Computed values

formula & space group & case & theory & remark & oxygen-17 hyperfine interaction tensor eigenvalue closest to zero [MHz] & ¹⁷O HFC principal value A_ii (second largest in magnitude) [MHz] & largest-magnitude principal value of the ¹⁷O hyperfine tensor [MHz] & core spin-polarisation contribution to A_iso(¹⁷O) [MHz] \\
\hline
monoclinic HfO2 & P21/c & N on O's site next to Y on Hf's site, charge -1, spin 1/2, on the O site with 4 Hf at a mean 2.20 Å, about C1 symmetry, nucleus: O with 4 Hf at 2.12 to 2.30 Å, 2.6 Å from the atom with the most spin & hybrid DFT (HSE06) & this charge is never the stable one & -7.67 & -7.80 & -23.5 & 4.01 \\
monoclinic ZrO2 & - & Ir_Zr, charge +2, spin 3/2, about C1 symmetry, nucleus: O with 1 Ir at 1.93 Å and 2 Zr at 2.14 Å, 1.93 Å from the atom with the most spin & hybrid DFT (HSE06) & - & -1.57 & 3.80 & -15.4 & 5.10 \\
alpha-Al2O3 & - & Ge_Al–Si_Al pair, charge +1, spin 1/2, about C1 symmetry, nucleus: O with 3 Al at 1.85 to 2.00 Å and 1 Ge at 1.87 Å, 1.87 Å from the atom with the most spin & hybrid DFT (HSE06) & this charge is never the stable one & -83.2 & -83.4 & -127 & 10.4 \\